surface reaction Si₂H₆_ads → SiH₃SiH₂_ads + H_ads on Mo(321) with 7.2 × 10¹⁴ cm⁻² of preadsorbed Cl, 1.11 nm² cell by harmonic transition-state theory on rev-vdW-DF2 (remark: this method missed its lab check on clean surfaces' barriers; the layer rearranges into a higher form than its reference, and a lower one may exist) -> log10 of the reactive sticking coefficient at 300 °C, neglecting site blocking by the layer 0.0